Th₃La₅Ge₆ (2̄ 1 1) (P1) by r²SCAN -> surface energy 1.06 J/m²
ReGaO₅ (P2₁2₁2₁) by r²SCAN -> cell volume per atom 15.7 Å^3/atom
ZrTb₅N₆ (P6₃/mmc) by r²SCAN -> B0 184 GPa
Au2Ti5Sn17O48 (C2) by r2SCANh -> calculated band gap Eg 1.32 eV
Sr2Bi2O5 (Pnma) by HSE06 -> calculated min. direct gap 3.25 eV
ordered Mg₀.₅Zn₀.₅O (R3̄m) by DD-r2SCANH with spin-orbit coupling -> excess of the smallest direct bandgap over the fundamental bandgap at the DD-r2SCANH level 0.39 eV
InMoNbB₂ (Immm) by r2SCAN+rVV10, for its lowest face -> E_surf 0.37 J/m², work function Φ 4.28 eV
Ni₄YCaSi₄ (Cmmm) by r²SCAN -> B0 131 GPa
Th₂Y₅Ce₂NaN₁₀ (P3m1), compare: mixture by PBEsol -> V0 (PBEsol) 15.31 Å^3/atom, PBEsol formation energy -1.579 eV/atom, PBEsol max. site moment 0.15 μB
MgCu₂GeSe₄ (I4̄) by r²SCAN -> cell volume per atom 22.6 Å^3/atom
Y₂BaS₄ (1 0 1) (Pnma) by r2SCAN+rVV10 -> surface energy 0.90 J/m²
L12 Pt₃Ti by r²SCAN -> shear modulus G 117 GPa, Young's modulus 306 GPa
SnCl₄ (tin(IV) chloride) (P2₁/c), Sb_Sn by the study of a defect in HSE06 (with r2SCAN+rVV10's lattice and size correction) -> HSE06 acceptor ionisation energy of the defect, measured from the top of the valence band 2.96 eV, depth of the deepest CTL from the closest band edge (HSE06 hybrid functional) 2.24 eV, HSE06 donor transition level of the dopant below the conduction-band minimum 2.58 eV
Hf₈SmCaC₃N₇ (1 1 3) (P2/m) by r²SCAN (remark: on (113), N next to Hf, H to Hf and N) -> activation barrier Ea for NH₃(ads) dissociation calculated with the r2SCAN functional 0.65 eV, TS energy for NH₃ bond scission calculated with the r2SCAN meta-GGA -0.25 eV
MnCdSiO₅ (C2/c) by HSE06 -> calculated band gap Eg 3.23 eV
HfSi₂O₆ (C2/c) by r²SCAN -> B0 106 GPa